Calculated properties

HfTi3O8 (space group P-1), Cr on Hf's site; r²SCAN with HSE06 band edges; unpaired electrons (charge +2) 0.00; unpaired electrons (charge +1) 1; unpaired electrons (charge 0) 2; unpaired electrons (charge -1) 3
Ti2PtBa4O10 (space group Cmce), missing Ti atom; r²SCAN with HSE06 band edges (remark: further charges may be stable); unpaired electrons (charge -4) 0.00
silicon, Ta interstitial defect; r²SCAN with HSE06 band edges; unpaired electrons (charge +2) 3; unpaired electrons (charge 0) 1; unpaired electrons (charge -1) 0.00
rubidium tungstate (space group C2/m), Cl-for-O substitution, 8j site at (0.14, 0.27, 0.08); r²SCAN with HSE06 band edges (remark: further charges may be stable); unpaired electrons (charge +1) 0.00; unpaired electrons (charge 0) 1; unpaired electrons (charge -1) 0.00
indium(III) phosphide, Mn interstitial defect; r²SCAN+rVV10 with HSE06 band edges (remark: further charges may be stable); unpaired electrons (charge +2) 5; unpaired electrons (charge +1) 4
Au2BaO4 (space group I41/a), Ba-on-Au antisite defect; r²SCAN with HSE06 band edges; unpaired electrons (charge 0) 1; unpaired electrons (charge -1) 0.00
tantalum(V) oxide (space group Cm), Cl-for-O substitution, 2a site at (0.59, 0, 0.37); r²SCAN with HSE06 band edges (remark: further charges may be stable); unpaired electrons (charge +1) 0.00; unpaired electrons (charge 0) 1
TiSi2O6 (space group C2/c), Cl on O's site, site 8f at 0.14 0.24 0.22; r²SCAN with HSE06 band edges (remark: further charges may be stable); unpaired electrons (charge +1) 0.00; unpaired electrons (charge 0) 1
1T-hafnium disulphide, W-for-Hf substitution; r²SCAN+rVV10 with HSE06 band edges; unpaired electrons (charge +2) 0.00; unpaired electrons (charge +1) 1; unpaired electrons (charge 0) 2; unpaired electrons (charge -1) 3
Ag2Zn3F8 (space group C2/m), Ag on Zn's site, site 4h at 0 0.26 0.5; r²SCAN with HSE06 band edges; unpaired electrons (charge +1) 2; unpaired electrons (charge 0) 1; unpaired electrons (charge -1) 0.00
M-fergusonite lutetium niobate, Lu-on-Nb antisite defect; r²SCAN with HSE06 band edges (remark: further charges may be stable); unpaired electrons (charge 0) 0.00; unpaired electrons (charge -1) 1; unpaired electrons (charge -2) 0.00
NbCsB2O6 (space group Pmn21), Ba-for-Cs substitution; r²SCAN with HSE06 band edges (remark: further charges may be stable); unpaired electrons (charge +1) 0.00; unpaired electrons (charge 0) 1
quartz (silicon dioxide) (space group P3221), Li interstitial defect; r²SCAN with HSE06 band edges (remark: further charges may be stable); unpaired electrons (charge +1) 0.00; unpaired electrons (charge 0) 1
β-gallia, Pt-for-Ga substitution, Wyckoff site 4i, x = 0.34, y = 0, z = 0.19; r²SCAN with HSE06 band edges (remark: further charges may be stable); unpaired electrons (charge +2) 1; unpaired electrons (charge +1) 0.00; unpaired electrons (charge 0) 1
bixbyite indium sesquioxide, Na-for-In substitution, Wyckoff 24d, x = 0.28, y = 0, z = 0.25; r²SCAN with HSE06 band edges (remark: further charges may be stable); unpaired electrons (charge 0) 0.00; unpaired electrons (charge -1) 1; unpaired electrons (charge -2) 0.00
yttrium molybdate (space group Pba2), Cl-for-O substitution, 4c position, (x, y, z) = (0.18, 0.37, 0.64); r²SCAN with HSE06 band edges; unpaired electrons (charge +1) 0.00; unpaired electrons (charge 0) 1
zinc-blende ZnS (space group F-43m), P on S's site; r²SCAN with HSE06 band edges; unpaired electrons (charge +2) 1; unpaired electrons (charge +1) 0.00; unpaired electrons (charge 0) 1; unpaired electrons (charge -1) 0.00
AlGaO3 (space group Pna21), Cl-for-O substitution, 4a site at (0.03, 0.34, 0.06); r²SCAN with HSE06 band edges (remark: further charges may be stable); unpaired electrons (charge +1) 0.00; unpaired electrons (charge 0) 1
ordered Mg0.75Zn0.25Se (space group P-43m), Fe-for-Mg substitution; r²SCAN+rVV10 with HSE06 band edges; unpaired electrons (charge +1) 5; unpaired electrons (charge 0) 4; unpaired electrons (charge -1) 3
PrInO3 (space group Pnma), interstitial O; r²SCAN with HSE06 band edges; unpaired electrons (charge +1) 1; unpaired electrons (charge 0) 0.00; unpaired electrons (charge -2) 0.00
Ga2Sr3O6 (space group I4/mmm), Sr-on-Ga antisite defect; r²SCAN with HSE06 band edges; unpaired electrons (charge +1) 0.00; unpaired electrons (charge 0) 1; unpaired electrons (charge -1) 0.00
Ga5As3Se3 (space group Pmm2), Mg-for-Ga substitution, on the 2g position, fractional coordinates 0, 0.34, 0.01; r²SCAN+rVV10 with HSE06 band edges (remark: further charges may be stable); unpaired electrons (charge 0) 1; unpaired electrons (charge -1) 0.00
MgSiAsP (space group I212121), O-for-P substitution; r²SCAN with HSE06 band edges; unpaired electrons (charge +1) 0.00; unpaired electrons (charge 0) 1; unpaired electrons (charge -1) 0.00
4H-silicon carbide (space group P63mc), Sb-for-C substitution, 2b position, fractional coordinates 1/3, 2/3, 0.44; r²SCAN with HSE06 band edges (remark: further charges may be stable); unpaired electrons (charge +1) 0.00; unpaired electrons (charge 0) 1
struvite (NH4MgPO4·6H2O), Li-for-Mg substitution; r²SCAN+rVV10 with HSE06 band edges (remark: further charges may be stable); unpaired electrons (charge 0) 1; unpaired electrons (charge -1) 0.00
AlHg2CuSe4 (space group I-4), vanadium-for-Cu substitution; r²SCAN+rVV10 with HSE06 band edges (remark: further charges may be stable); unpaired electrons (charge +2) 2; unpaired electrons (charge +1) 3
Cu2CaS2 (space group P-3m1), P-for-S substitution; r²SCAN with HSE06 band edges; unpaired electrons (charge 0) 1; unpaired electrons (charge -1) 0.00
Nb3Sc11O24 (space group P1), Ti-for-Nb substitution, 1a site at (0.1, 0.58, 0.29); r²SCAN with HSE06 band edges (remark: further charges may be stable); unpaired electrons (charge +2) 1; unpaired electrons (charge +1) 0.00; unpaired electrons (charge -1) 0.00
MoW2Se2S4 (space group P-6m2), N-for-Se substitution; r²SCAN+rVV10 with HSE06 band edges; unpaired electrons (charge 0) 1; unpaired electrons (charge -1) 0.00
Ba(OH)I (space group Pnma), N on O's site; r²SCAN+rVV10 with HSE06 band edges; unpaired electrons (charge +2) 1; unpaired electrons (charge +1) 0.00; unpaired electrons (charge 0) 1; unpaired electrons (charge -1) 0.00
Cu2CdSiSe2S2 (space group C2), In on Cd's site; r²SCAN with HSE06 band edges; unpaired electrons (charge +1) 0.00; unpaired electrons (charge 0) 1; unpaired electrons (charge -1) 0.00
Zn3Mo2O9 (space group P21/m), Mo on Zn's site, site 2e at 0.35 0.25 0.2; r²SCAN with HSE06 band edges (remark: further charges may be stable); unpaired electrons (charge +4) 0.00; unpaired electrons (charge +3) 1; unpaired electrons (charge +2) 2; unpaired electrons (charge +1) 3; unpaired electrons (charge 0) 2